{"formula": "reaction Pt(CH3)3(Cp)* → Pt(CH3)3* + (Cp)* on Si-terminated PtSi(011) (axes b < a < c) precovered with 3.8 CH3 per nm²", "case": "slab area 1.58 × 10⁻¹⁴ cm² per cell", "xc": "r2SCAN+rVV10//rev-vdW-DF2", "remark": "the same calculation in rev-vdW-DF2 missed its lab check on clean surfaces' barriers; the barrier may be too high, as the path starts above the reactants' lowest state; the saddle has no imaginary mode on a rigid slab; further bonds break past the saddle", "forward activation barrier from the adsorbed reactant [eV]": 1.37, "transition-state level on the energy profile, with the gas-phase reactant as zero [eV]": -0.56}
{"formula": "SiH4(ads) → SiH3(ads) + H(ads) on Si-terminated CoSi2(111), acac-precovered at 3.4 nm⁻²", "case": "1.49 nm² cell, acac: acetylacetonate", "xc": "rev-vdW-DF2", "remark": "this method missed its lab check on clean surfaces' barriers; the surface itself rearranges; the layer rearranges into a lower form than its reference; the layer has a lower arrangement that the search missed; counts from the reactant's rearranged layer; the top may be too high, as its layer is in a higher form than the reactant's", "forward activation barrier from the adsorbed reactant [eV]": 1.48}
{"formula": "surface reaction MoI4_ad → MoI3_ad + I_ad on Si-terminated Mo3Si(110) in the presence of 14.8 coadsorbed H per nm²", "case": "slab area 1.35 × 10⁻¹⁴ cm² per cell", "xc": "r2SCAN+rVV10//rev-vdW-DF2", "remark": "the same calculation in rev-vdW-DF2 missed its lab check on clean surfaces' barriers; the layer rearranges into a higher form than its reference, and a lower one may exist; an adsorbed state may be short-lived", "forward activation barrier from the adsorbed reactant [eV]": 0.62}
{"formula": "Ti(CH3)Cl3* dissociation to Ti(CH2)Cl3* and H* on C54-phase TiSi2(131) with mixed Si/Ti termination (indexed with a < b < c)", "xc": "RPBE//rev-vdW-DF2", "remark": "a lower path, on which other bonds change too, may exist; it probably has a faster way to split", "forward activation barrier from the adsorbed reactant [eV]": 1.38, "transition-state level on the energy profile, with the gas-phase reactant as zero [eV]": -0.11}
{"formula": "reaction Ni(iPr-amd)2* → Ni(iPr-amd)* + iPr-amd* on Ni/Si-terminated NiSi(111) precovered with 2.6 Si per nm²", "case": "1.54 nm² cell, iPr-amd: N,N'-diisopropylacetamidinate", "xc": "rev-vdW-DF2", "remark": "this method missed its lab check on clean surfaces' barriers; the surface itself rearranges; the layer rearranges into a higher form than its reference, and a lower one may exist; the path may rise further; only an estimate, as no saddle converged", "forward activation barrier from the adsorbed reactant [eV]": 1.60}
{"formula": "formation of NH2* and H* from NH3* on the Ru(10-15) slab with Cp preadsorbed at a surface density of 1.8 nm⁻²", "case": "slab area 1.69 × 10⁻¹⁴ cm² per cell", "xc": "RPBE//rev-vdW-DF2", "forward activation barrier from the adsorbed reactant [eV]": 1.01, "reverse activation barrier from the separately adsorbed products [eV]": 1.71}
{"formula": "SiHBr2_ad → SiBr2_ad + H_ad on the (010) facet of ScSi terminated by both Sc and Si (axis lengths c < a < b)", "xc": "r2SCAN+rVV10//rev-vdW-DF2", "remark": "the same calculation in rev-vdW-DF2 missed its lab check; an adsorbate has partly split; only an estimate, as no saddle converged", "forward activation barrier from the adsorbed reactant [eV]": 0.28}
{"formula": "AlClI2* → AlI2* + Cl* step on the (001) face of Al/Cu-terminated η2-CuAl, indexed with b < c < a", "xc": "rev-vdW-DF2", "remark": "this method missed its lab check", "forward activation barrier from the adsorbed reactant [eV]": 0.31, "transition-state level on the energy profile, with the gas-phase reactant as zero [eV]": -2.13}